formula; case; functional; remark; CBM depth below vacuum [eV]
Zr2Se3S3; two-dimensional (2D) nanosheet; PBE; doubtful; 5.2